compound	symmetry	system	theory	quadrupole coupling constant C_Q(²⁷Al) [MHz]	Voronoi spin population of the atom [electrons]
wurtzite AlN	P63mc	C on N's site next to S on N's site, charge +1, spin 1/2, about Cs symmetry, nucleus: Al with 2 N at 1.84 Å, 1 C at 1.94 Å and 1 S at 2.30 Å, 1.94 Å from the atom with the most spin	PBEsol on HSE06 geometries	18.3	0.035